P (space group Cmce), black-phosphorus-type structure, axes a < c < b, in tension along [010], other stresses relaxed by r²SCAN+rVV10 (remark: past the first instability in r2SCAN+rVV10) => volume strain ε_V in tension at ε = 7.5% 8.1 %, volume strain ε_V in tension at ε = 10% 10.8 %, volume strain ε_V in tension at ε = 12.5% 13.5 %, volume strain ε_V in tension at ε = 15% 16.2 %
SiH4 adsorbed on Si-terminated CoSi2(111) precovered with 2.7 (Cp) per nm², 1.49 nm² cell by rev-vdW-DF2 (remark: the search may have missed a lower arrangement of the layer) => Si-H bond length of the adsorbed species 1.49 angstrom
rearranged form of fluorinated β-Ga2O3(010), with terminal F and bridging F, recoil ejection of O from the surface, kick along the outward normal to the O atom, which has 3 O-Ga bonds to the surface and lies 1.75 Å below the highest atom, 1.37 nm² cell at 0 K by r²SCAN => mean length of its O-Ga bonds to the surface before the kick 1.89 angstrom, net atomic charge from Bader analysis of the O atom about to be kicked -1.27 e, average Bader charge on the bonded Ga neighbours prior to recoil 2.00 e
SiHCl₃* → SiCl₃* + H* on Rh(100) by harmonic transition-state theory on optB88-vdW//rev-vdW-DF2 (remark: the same calculation in rev-vdW-DF2 missed its lab check on barriers; it probably has a faster way to split; the saddle is mainly another motion than the bond's breaking) => log10(k_f/s⁻¹) at 200 °C 10.8, log10(k_f/s⁻¹) at 300 °C 11.0, log10(k_f/s⁻¹) at 400 °C 11.2, log10 k_b (s⁻¹ per site, unit coverages) at 300 °C -4.4, reactive sticking coefficient at 300 °C (log10) -0.1
clean AlN(101̄0) surface, ordered monolayer of the carboxylic acid C3H6O2 (R-COOH → RCOO* + H*, R = ethyl, H* on a surface anion), 2.59 molecules per nm², 2 per cell by r²SCAN+rVV10 on rev-vdW-DF2 geometries (remark: this kind of calculation missed its lab check; such changes were mostly too negative) => change in work function after coating, taken as the vacuum-level step with band bending neglected -1.65 eV
zinc-blende indium phosphide, silicon on the indium site paired with a phosphorus-on-indium antisite defect, charge +2, spin 1/2, about Cs symmetry, nucleus: P with 1 P at 2.25 Å and 3 In at 2.63 to 2.66 Å, 4.29 Å from the atom with the most spin by r²SCAN on HSE06 geometries (remark: the isotropic part lacks core polarization) => isotropic ³¹P hyperfine coupling constant 89.4 MHz, ³¹P anisotropic hyperfine coupling constant b (A∥ = a + 2b) 23.6 MHz
RuO₂/o-Hf₀.₅Zr₀.₅O₂/RuO₂ stack in short circuit ((001)-oriented Pca2_1 film, O-terminated (100) electrodes), 8 cation planes thick, ordered alloy, rutile RuO2 strained to fit the film, abrupt single-domain model, polarization counted from cubic fluorite, with 1/2 H added for each outermost cation at its top interface by LDA on r²SCAN+rVV10 geometries (remark: not checked against measurements; an electrode reconstructed; an energy is sensitive to spin) => ΔE (P_up state minus P_down state) 0.36 J/m²
amorphous In-Ga-Zn-O (In:Ga:Zn = 2:3:1), O atom (bonded to 1 In and 2 Ga at 1.87 to 2.29 Å), defect-free, quenched sample 5 by r²SCAN (remark: such values missed their lab check; a learned potential made the glass) => ¹⁷O QCC (C_Q) 5.68 MHz, asymmetry parameter η of the electric field gradient tensor 0.49